Calculated properties

HgIn₄P₄S (space group I4̄), temperature: 900, bands: hse06, carriers: holes, doping: 19; derived from AMSET without the carriers' screening of phonons (r2SCAN's bands fitted to HSE06's, with spin-orbit coupling), and from the phonons' Boltzmann equation (r2SCAN); ZT_max (p-type, T = 900 K, κ_ph scaled from 300 K) 1.217
scheelite hafnium germanate; derived from AMSET without the carriers' screening of phonons (r2SCAN's bands fitted to HSE06's, with spin-orbit coupling), and from the phonons' Boltzmann equation (r2SCAN+rVV10); ZT_max (p-type, T = 900 K, κ_ph scaled from 300 K) 0.1
Al₂GeS (space group I4̄2d); derived from AMSET without the carriers' screening of phonons (r2SCAN's bands fitted to HSE06's, with spin-orbit coupling), and from the phonons' Boltzmann equation (r2SCAN+rVV10); ZT_max (p-type, T = 900 K, κ_ph scaled from 300 K) 0.52
Bi₃InS₆ (space group R3m); derived from AMSET without the carriers' screening of phonons (r2SCAN's bands fitted to HSE06's, with spin-orbit coupling), and from the phonons' Boltzmann equation (r2SCAN+rVV10); ZT_max (p-type, T = 900 K, κ_ph scaled from 300 K) 0.36
B₄MoY (space group Pbam); derived from AMSET without the carriers' screening of phonons (r2SCAN's bands fitted to HSE06's, with spin-orbit coupling), and from the phonons' Boltzmann equation (r2SCAN); ZT_max (p-type, T = 900 K, κ_ph scaled from 300 K) 0.446
In₂Te₆Zn₃ (space group R3); derived from AMSET without the carriers' screening of phonons (r2SCAN's bands fitted to HSE06's, with spin-orbit coupling), and from the phonons' Boltzmann equation (r2SCAN+rVV10); ZT_max (p-type, T = 900 K, κ_ph scaled from 300 K) 0.823
MgAl2SiN4 (space group Pmn21), temperature: 900, bands: hse06, carriers: holes, doping: 19; derived from AMSET without the carriers' screening of phonons (r2SCAN's bands fitted to HSE06's, with spin-orbit coupling), and from the phonons' Boltzmann equation (r2SCAN+rVV10); ZT_max (p-type, T = 900 K, κ_ph scaled from 300 K) 0.015
tin selenohypodiphosphate (space group P2₁/c); derived from AMSET without the carriers' screening of phonons (r2SCAN's bands fitted to HSE06's, with spin-orbit coupling), and from the phonons' Boltzmann equation (r2SCAN+rVV10); ZT_max (p-type, T = 900 K, κ_ph scaled from 300 K) 0.91
lithium magnesium germanate (space group Pc); derived from AMSET without the carriers' screening of phonons (r2SCAN's bands fitted to HSE06's, with spin-orbit coupling), and from the phonons' Boltzmann equation (r2SCAN); ZT_max (p-type, T = 900 K, κ_ph scaled from 300 K) 0.0193
Be₂HgTe₃ (space group Cc); derived from AMSET without the carriers' screening of phonons (r2SCAN's bands fitted to HSE06's, with spin-orbit coupling), and from the phonons' Boltzmann equation (r2SCAN); ZT_max (p-type, T = 900 K, κ_ph scaled from 300 K) 0.91
alpha-lanthanum sesquisulfide; derived from AMSET without the carriers' screening of phonons (r2SCAN's bands fitted to HSE06's, with spin-orbit coupling), and from the phonons' Boltzmann equation (r2SCAN+rVV10); ZT_max (p-type, T = 900 K, κ_ph scaled from 300 K) 0.317
chalcopyrite-type zinc tin phosphide; derived from AMSET without the carriers' screening of phonons (r2SCAN's bands fitted to HSE06's, with spin-orbit coupling), and from the phonons' Boltzmann equation (r2SCAN); ZT_max (p-type, T = 900 K, κ_ph scaled from 300 K) 0.443
AsCdLaO (space group P4/nmm); derived from AMSET without the carriers' screening of phonons (r2SCAN's bands fitted to HSE06's, with spin-orbit coupling), and from the phonons' Boltzmann equation (r2SCAN); ZT_max (p-type, T = 900 K, κ_ph scaled from 300 K) 0.59
AgInS₄Zn₂ (space group I4̄2m); derived from AMSET without the carriers' screening of phonons (r2SCAN's bands fitted to HSE06's, with spin-orbit coupling), and from the phonons' Boltzmann equation (r2SCAN); ZT_max (p-type, T = 900 K, κ_ph scaled from 300 K) 0.857
chalcopyrite ZnSiP2 (space group I-42d); derived from AMSET without the carriers' screening of phonons (r2SCAN's bands fitted to HSE06's, with spin-orbit coupling), and from the phonons' Boltzmann equation (r2SCAN); ZT_max (p-type, T = 900 K, κ_ph scaled from 300 K) 0.456
Zn2AsI (space group I-42d); derived from AMSET without the carriers' screening of phonons (r2SCAN's bands fitted to HSE06's, with spin-orbit coupling), and from the phonons' Boltzmann equation (r2SCAN); ZT_max (p-type, T = 900 K, κ_ph scaled from 300 K) 1.169
HgMg₃Te₄ (space group P4̄3m); derived from AMSET without the carriers' screening of phonons (r2SCAN's bands fitted to HSE06's, with spin-orbit coupling), and from the phonons' Boltzmann equation (r2SCAN+rVV10); ZT_max (p-type, T = 900 K, κ_ph scaled from 300 K) 0.894
Ba₂InTe₅Y (space group Cmc2₁); derived from AMSET without the carriers' screening of phonons (r2SCAN's bands fitted to HSE06's, with spin-orbit coupling), and from the phonons' Boltzmann equation (r2SCAN); ZT_max (p-type, T = 900 K, κ_ph scaled from 300 K) 0.586
Ga₄Se₇Sr (space group Pc), temperature: 300; derived from AMSET without the carriers' screening of phonons (r2SCAN's bands fitted to HSE06's, with spin-orbit coupling), and from the phonons' Boltzmann equation (r2SCAN+rVV10); ZT_max (p-type, T = 900 K, κ_ph scaled from 300 K) 0.442
Cl₂GeLa₂ (space group P3̄m1); derived from AMSET without the carriers' screening of phonons (r2SCAN's bands fitted to HSE06's, with spin-orbit coupling), and from the phonons' Boltzmann equation (r2SCAN+rVV10); ZT_max (p-type, T = 900 K, κ_ph scaled from 300 K) 0.83
CdMgTe₄Zn₂ (space group I4̄2m); derived from AMSET without the carriers' screening of phonons (r2SCAN's bands fitted to HSE06's, with spin-orbit coupling), and from the phonons' Boltzmann equation (r2SCAN+rVV10); ZT_max (p-type, T = 900 K, κ_ph scaled from 300 K) 0.579
TlBSe3 (space group Cc); derived from AMSET without the carriers' screening of phonons (r2SCAN's bands fitted to HSE06's, with spin-orbit coupling), and from the phonons' Boltzmann equation (r2SCAN+rVV10); ZT_max (p-type, T = 900 K, κ_ph scaled from 300 K) 0.94
As₄Sr₃ (space group Fdd2); derived from AMSET without the carriers' screening of phonons (r2SCAN's bands fitted to HSE06's, with spin-orbit coupling), and from the phonons' Boltzmann equation (r2SCAN); ZT_max (p-type, T = 900 K, κ_ph scaled from 300 K) 0.769
Mg2AsN3 (space group Cmc21); derived from AMSET without the carriers' screening of phonons (r2SCAN's bands fitted to HSE06's, with spin-orbit coupling), and from the phonons' Boltzmann equation (r2SCAN); ZT_max (p-type, T = 900 K, κ_ph scaled from 300 K) 0.0467